First-principles data

| compound | space group | case | functional | mean outward shift of the defect site's first shell of neighbours [Å] | largest shift of a host atom [Å] |
|---|---|---|---|---|---|
| LaAlTa2O8 | Cm | neutral V_Al defect, 48-atom simulation cell | DFT (r2SCAN) | 0.299 | 0.874 |